DFT results

Compound, System, Method, Remark, Result
a-SiO2 with a surface OH coverage of 4.1 per nm², "reaction O-[C4H12NSi]* + MoF6 → O-MoF5* + [C4H12NSi]F at a full inhibitor layer of bis(dimethylamino)dimethylsilane (bound by SiMe2(NMe2)2 + H* → SiC4H12N* + C2H7N; 2.1 per nm²), less one molecule per cell,, 1.45 nm² slab cell, gas phase at 10 Pa", transition-state theory on rev-vdW-DF2//r2SCAN+rVV10, not checked against measurements; its electronic state is in doubt; one patch of a glass that a learned potential made; the reference layer relaxed to a lower form; the slab has a lower form; with estimated vibrations, "log10 of the net rate per site in s⁻¹ at 250 °C, for this reaction in the absence of competing ones -16.1; log10 of the net rate per site in s⁻¹ at 400 °C, for this reaction in the absence of competing ones -12.4; log10 of the net rate per site in s⁻¹ at 550 °C, for this reaction in the absence of competing ones -10.0"
bare Ru(0001), "reaction HfCp(NMe2)3 → C11H22HfN3* + H* (by C-H scission; HfCp(NMe2)3 = (cyclopentadienyl)tris(dimethylamido)hafnium) at a full inhibitor layer of benzenethiol (bound by PhSH → C6H5* + S* + ½ H2; 1.9 per nm²), 1.57 nm² cell, gas at 10 Pa", transition-state theory on optB88-vdW//r2SCAN+rVV10, "not checked against measurements; a product has no bond to the surface, and might desorb; assumes that the H is carried off; the inhibitors move aside, over an unknown barrier; with estimated vibrations", "log10 of the net rate per site in s⁻¹ at 150 °C, for this reaction in the absence of competing ones -12.4; log10 of the net rate per site in s⁻¹ at 250 °C, for this reaction in the absence of competing ones -11.4; log10 of the net rate per site in s⁻¹ at 350 °C, for this reaction in the absence of competing ones -10.7"
amorphous Al2O3 with 7.2 OH per nm², "reaction O-H* + MoO2Cl2 → O-MoO2Cl* + HCl at a full inhibitor layer of (dimethylamino)trimethylsilane (bound by SiMe3(NMe2) + H* → SiC3H9* + C2H7N; 2.7 per nm²), 1.11 nm² cell, gas at 10 Pa", transition-state theory on rev-vdW-DF2//r2SCAN+rVV10, not checked against measurements; one patch of a glass that a learned potential made; the slab has a lower form; with estimated vibrations, "log10 of the net rate per site in s⁻¹ at 250 °C, for this reaction in the absence of competing ones -3.9; log10 of the net rate per site in s⁻¹ at 400 °C, for this reaction in the absence of competing ones -3.2; log10 of the net rate per site in s⁻¹ at 550 °C, for this reaction in the absence of competing ones -2.7"
amorphous HfO2 with 6.7 F per nm², "reaction F* + SiMe3(NMe2) → NMe2* + SiMe3F (SiMe3(NMe2) = (dimethylamino)trimethylsilane), 1.19 nm² cell, gas at 10 Pa", transition-state theory on ωB97M-V//r2SCAN+rVV10, r2SCAN+rVV10 missed its lab check on sticking probabilities; one patch of a glass that a learned potential made; the slab has a lower form, "log10 of the net rate per site in s⁻¹ at 150 °C, for this reaction in the absence of competing ones -6.9; log10 of the net rate per site in s⁻¹ at 250 °C, for this reaction in the absence of competing ones -3.6; log10 of the net rate per site in s⁻¹ at 350 °C, for this reaction in the absence of competing ones -3.3; log10 of the net rate per site in s⁻¹ at 450 °C, for this reaction in the absence of competing ones -3.1"
pristine W(110), "reaction HfI4 → HfI4* (between the inhibitors) at a full inhibitor layer of pyridine (bound by pyridine → C5H4N* + ½ H2; 4.7 per nm²), less one molecule per cell,, 1.48 nm² slab cell, gas phase at 10 Pa", transition-state theory on rev-vdW-DF2//r2SCAN+rVV10, "not checked against measurements; from a constrained structure, not a true saddle; the inhibitors move aside, over an unknown barrier; the top may be a constrained point on the way into the layer; with estimated vibrations", "log10 of the net rate per site in s⁻¹ at 150 °C, for this reaction in the absence of competing ones 4.0; log10 of the net rate per site in s⁻¹ at 250 °C, for this reaction in the absence of competing ones 3.0; log10 of the net rate per site in s⁻¹ at 350 °C, for this reaction in the absence of competing ones 0.3"
bare TiN(100), "reaction toluidine → C7H8N* + H* (by C-H scission, with the H going to the surface's N; toluidine = p-toluidine), 1.16 nm² cell, gas at 10 Pa", transition-state theory on optB88-vdW//r2SCAN+rVV10, "r2SCAN+rVV10 missed its lab check on sticking probabilities; the product can fall back, so it assumes a further step that takes 1 s; with estimated vibrations", "log10 of the net rate per site in s⁻¹ at 150 °C, for this reaction in the absence of competing ones -12.5; log10 of the net rate per site in s⁻¹ at 250 °C, for this reaction in the absence of competing ones -10.9; log10 of the net rate per site in s⁻¹ at 350 °C, for this reaction in the absence of competing ones -11.4; log10 of the net rate per site in s⁻¹ at 450 °C, for this reaction in the absence of competing ones -11.7"
a-Si3N4 surface bearing 4.3 NH2 groups and 4.3 NH groups per nm², "reaction N-[C3H7Cl2Si]* + HfCl4 → N-HfCl3* + [C3H7Cl2Si]Cl at a full inhibitor layer of trichloro(propyl)silane (bound by Si(nPr)Cl3 + H* → SiC3H7Cl2* + HCl; 2.6 per nm²), less one molecule per cell,, 1.16 nm² slab cell, gas phase at 10 Pa", transition-state theory on r2SCAN+rVV10, not checked against measurements; an unconfirmed saddle; its edge-sharing tetrahedra may be unusually reactive; one patch of a glass that a learned potential made; the slab has a lower form; with estimated vibrations, "log10 of the net rate per site in s⁻¹ at 150 °C, for this reaction in the absence of competing ones -13.5; log10 of the net rate per site in s⁻¹ at 250 °C, for this reaction in the absence of competing ones -11.3; log10 of the net rate per site in s⁻¹ at 350 °C, for this reaction in the absence of competing ones -9.7"